Relaxed structures from a DFT study of N on S's site next to a vacancy of S in MoS2 (P63/mmc); 2H polytype, at the measured lattice

They can include metastable forms, forms that only their symmetry keeps from distorting, and reference structures, such as a clean host or a free molecule. Many lattices were held, and may come from another functional. Learned potentials proposed many of the starting structures, and made any amorphous part.

A supercell with the defect (24 Mo, 1 N and 46 S atoms, charge -1, net moment 2 μB), relaxed in r2SCAN:
71
Lattice="0 10.9777 0 9.507 -5.4889 0 -3.169 0 -12.324" pbc="T T T"
S 6.327 -1.838 -10.817
S -1.589 0.911 -10.783
S 1.591 0.901 -10.815
S 4.743 0.901 -10.815
S 3.167 3.648 -10.783
S -0.001 3.653 -10.802
S 6.334 3.653 -10.801
S -1.585 6.4 -10.783
S 1.586 6.408 -10.815
S 4.748 6.409 -10.814
S 0.006 9.141 -10.817
N 3.167 -1.838 -9.819
Mo 1.555 -0.909 -9.273
Mo 4.778 -0.909 -9.273
Mo 3.166 7.279 -9.263
Mo 6.322 -3.658 -9.245
Mo 0.004 1.83 -9.242
Mo 3.166 1.806 -9.241
Mo 6.328 1.83 -9.241
Mo -1.582 4.559 -9.242
Mo 1.57 4.572 -9.241
Mo 4.762 4.572 -9.241
Mo 0.011 7.32 -9.246
Mo -1.593 10.047 -9.241
S 6.303 -1.824 -7.687
S -1.591 0.912 -7.7
S 1.59 0.869 -7.686
S 4.744 0.869 -7.686
S 3.167 3.649 -7.705
S -0.002 3.651 -7.682
S 6.335 3.652 -7.681
S -1.581 6.4 -7.7
S 1.607 6.424 -7.682
S 4.727 6.425 -7.682
S 0.031 9.154 -7.686
S 6.339 -3.655 -4.639
S 1.591 -0.912 -4.636
S 4.75 -0.911 -4.638
S 7.926 -0.909 -4.639
S 0.002 1.835 -4.636
S 3.171 1.834 -4.637
S 6.341 1.834 -4.636
S 1.587 4.58 -4.636
S 4.755 4.58 -4.636
S 7.925 4.579 -4.637
S 0.004 7.325 -4.637
S 3.171 7.329 -4.635
Mo 7.924 -4.568 -3.083
Mo 3.173 -1.824 -3.074
Mo 6.34 -1.824 -3.088
Mo 1.587 0.92 -3.082
Mo 4.756 0.919 -3.082
Mo 7.926 0.919 -3.082
Mo 0.002 3.665 -3.082
Mo 3.172 3.664 -3.082
Mo 6.341 3.664 -3.082
Mo 1.589 6.41 -3.081
Mo 4.756 6.41 -3.082
Mo 0.004 9.154 -3.082
S 6.341 -3.649 -1.528
S 1.585 -0.908 -1.525
S 4.763 -0.911 -1.525
S 7.921 -0.912 -1.528
S 0.001 1.835 -1.528
S 3.171 1.834 -1.528
S 6.341 1.834 -1.528
S 1.586 4.579 -1.527
S 4.756 4.579 -1.528
S 7.924 4.579 -1.529
S 0.002 7.324 -1.528
S 3.173 7.322 -1.524

A supercell with the defect (24 Mo, 1 N and 46 S atoms, charge -1, net moment 2 μB), relaxed in HSE06:
71
Lattice="0 10.9777 0 9.507 -5.4889 0 -3.169 0 -12.324" pbc="T T T"
S 6.333 -1.838 -10.799
S -1.589 0.913 -10.766
S 1.59 0.91 -10.798
S 4.743 0.91 -10.798
S -0.001 3.655 -10.785
S 3.166 3.651 -10.766
S 6.334 3.655 -10.784
S -1.586 6.402 -10.766
S 1.58 6.408 -10.797
S 4.752 6.408 -10.797
S 0 9.14 -10.8
N 3.167 -1.834 -9.815
Mo 1.556 -0.907 -9.276
Mo 4.776 -0.907 -9.277
Mo 3.166 7.284 -9.266
Mo 6.325 -3.657 -9.242
Mo 0.003 1.833 -9.242
Mo 3.166 1.812 -9.238
Mo 6.329 1.834 -9.241
Mo -1.581 4.562 -9.241
Mo 1.57 4.573 -9.241
Mo 4.762 4.573 -9.241
Mo 0.007 7.321 -9.243
Mo -1.594 10.051 -9.241
S 6.306 -1.82 -7.704
S -1.589 0.913 -7.714
S 1.586 0.875 -7.704
S 4.748 0.875 -7.704
S -0.002 3.654 -7.698
S 3.167 3.654 -7.719
S 6.335 3.655 -7.697
S -1.584 6.402 -7.714
S 1.605 6.422 -7.699
S 4.727 6.423 -7.699
S 0.027 9.157 -7.704
S 6.339 -3.658 -4.623
S 1.591 -0.914 -4.62
S 4.751 -0.913 -4.622
S 7.926 -0.911 -4.622
S 0.002 1.832 -4.62
S 3.172 1.832 -4.621
S 6.341 1.832 -4.62
S 1.587 4.577 -4.62
S 4.756 4.577 -4.62
S 7.925 4.576 -4.621
S 0.004 7.322 -4.621
S 3.172 7.326 -4.619
Mo 7.925 -4.571 -3.083
Mo 3.173 -1.827 -3.076
Mo 6.341 -1.827 -3.088
Mo 1.587 0.917 -3.083
Mo 4.757 0.916 -3.083
Mo 7.926 0.917 -3.083
Mo 0.002 3.662 -3.082
Mo 3.172 3.661 -3.083
Mo 6.341 3.661 -3.083
Mo 1.589 6.407 -3.082
Mo 4.757 6.407 -3.082
Mo 0.004 9.151 -3.083
S 6.341 -3.653 -1.545
S 1.586 -0.911 -1.543
S 4.762 -0.913 -1.543
S 7.922 -0.914 -1.545
S 0.001 1.832 -1.544
S 3.171 1.832 -1.545
S 6.341 1.831 -1.545
S 1.587 4.576 -1.544
S 4.756 4.576 -1.545
S 7.925 4.576 -1.545
S 0.003 7.321 -1.545
S 3.173 7.32 -1.541

A supercell with the defect (24 Mo, 1 N and 46 S atoms, charge -1, net moment 2 μB), relaxed in PBEsol:
71
Lattice="0 10.9777 0 9.507 -5.4889 0 -3.169 0 -12.324" pbc="T T T"
S 6.328 -1.836 -10.812
S -1.593 0.909 -10.782
S 1.584 0.897 -10.81
S 4.748 0.898 -10.809
S 3.166 3.643 -10.781
S -0.002 3.65 -10.802
S 6.333 3.65 -10.801
S -1.584 6.399 -10.782
S 1.588 6.401 -10.809
S 4.743 6.402 -10.808
S 0.002 9.142 -10.812
N 3.165 -1.841 -9.808
Mo 1.552 -0.911 -9.268
Mo 4.778 -0.911 -9.269
Mo 3.164 7.275 -9.259
Mo 6.319 -3.66 -9.248
Mo 0.001 1.829 -9.244
Mo 3.164 1.801 -9.244
Mo 6.329 1.829 -9.242
Mo -1.581 4.556 -9.243
Mo 1.567 4.567 -9.242
Mo 4.762 4.568 -9.243
Mo 0.012 7.319 -9.249
Mo -1.597 10.044 -9.242
S 6.309 -1.825 -7.692
S -1.595 0.91 -7.707
S 1.583 0.872 -7.691
S 4.748 0.871 -7.691
S -0.003 3.648 -7.685
S 3.165 3.644 -7.711
S 6.333 3.648 -7.685
S -1.579 6.399 -7.707
S 1.604 6.415 -7.687
S 4.727 6.417 -7.687
S 0.023 9.153 -7.691
S 6.34 -3.653 -4.637
S 1.59 -0.908 -4.631
S 4.753 -0.907 -4.634
S 7.927 -0.906 -4.638
S 0.004 1.837 -4.634
S 3.172 1.836 -4.634
S 6.342 1.837 -4.634
S 1.589 4.584 -4.633
S 4.757 4.582 -4.634
S 7.927 4.58 -4.634
S 0.007 7.328 -4.633
S 3.172 7.329 -4.63
Mo 7.926 -4.566 -3.084
Mo 3.174 -1.821 -3.075
Mo 6.342 -1.821 -3.089
Mo 1.588 0.923 -3.081
Mo 4.758 0.922 -3.082
Mo 7.928 0.923 -3.084
Mo 0.004 3.667 -3.083
Mo 3.173 3.667 -3.082
Mo 6.342 3.666 -3.082
Mo 1.589 6.412 -3.08
Mo 4.758 6.412 -3.082
Mo 0.005 9.156 -3.081
S 6.343 -3.648 -1.534
S 1.587 -0.906 -1.528
S 4.763 -0.907 -1.531
S 7.924 -0.908 -1.534
S 0.001 1.839 -1.531
S 3.173 1.838 -1.531
S 6.342 1.836 -1.531
S 1.587 4.58 -1.53
S 4.757 4.581 -1.531
S 7.925 4.582 -1.532
S 0.003 7.326 -1.53
S 3.175 7.325 -1.526

A supercell with the defect (24 Mo, 1 N and 46 S atoms, charge -1, net moment 2 μB), relaxed in RPBE:
71
Lattice="0 10.9777 0 9.507 -5.4889 0 -3.169 0 -12.324" pbc="T T T"
S 6.327 -1.838 -10.829
S -1.589 0.908 -10.795
S 1.588 0.897 -10.827
S 4.746 0.897 -10.827
S 3.167 3.645 -10.794
S -0.001 3.65 -10.814
S 6.334 3.651 -10.813
S -1.585 6.398 -10.795
S 1.587 6.404 -10.827
S 4.745 6.405 -10.826
S 0.005 9.141 -10.829
N 3.166 -1.84 -9.844
Mo 1.555 -0.912 -9.271
Mo 4.777 -0.912 -9.272
Mo 3.165 7.277 -9.262
Mo 6.319 -3.659 -9.247
Mo 0.005 1.827 -9.241
Mo 3.165 1.801 -9.243
Mo 6.327 1.827 -9.24
Mo -1.583 4.555 -9.24
Mo 1.569 4.57 -9.24
Mo 4.762 4.571 -9.24
Mo 0.013 7.319 -9.247
Mo -1.593 10.044 -9.24
S 6.301 -1.826 -7.673
S -1.593 0.91 -7.688
S 1.59 0.865 -7.672
S 4.743 0.865 -7.672
S -0.002 3.648 -7.667
S 3.166 3.645 -7.693
S 6.335 3.649 -7.667
S -1.58 6.399 -7.688
S 1.607 6.424 -7.668
S 4.725 6.425 -7.668
S 0.033 9.151 -7.672
S 6.339 -3.652 -4.651
S 1.592 -0.91 -4.652
S 4.751 -0.909 -4.653
S 7.926 -0.907 -4.651
S 3.172 1.836 -4.65
S 3.172 7.331 -4.65
S 0.002 1.837 -4.649
S 6.341 1.836 -4.649
S 1.587 4.582 -4.649
S 4.756 4.582 -4.649
S 7.925 4.582 -4.65
S 0.004 7.327 -4.65
Mo 7.925 -4.565 -3.082
Mo 3.174 -1.821 -3.076
Mo 6.34 -1.821 -3.087
Mo 1.588 0.922 -3.083
Mo 4.757 0.92 -3.082
Mo 7.927 0.922 -3.082
Mo 0.002 3.667 -3.081
Mo 3.172 3.667 -3.083
Mo 6.341 3.666 -3.082
Mo 1.589 6.413 -3.082
Mo 4.757 6.413 -3.082
Mo 0.005 9.156 -3.083
S 6.341 -3.646 -1.513
S 1.586 -0.906 -1.514
S 4.763 -0.909 -1.511
S 7.921 -0.91 -1.513
S 0.002 1.837 -1.514
S 3.171 1.836 -1.516
S 6.341 1.836 -1.515
S 1.587 4.581 -1.515
S 4.756 4.581 -1.516
S 7.925 4.581 -1.516
S 0.003 7.326 -1.515
S 3.173 7.325 -1.512
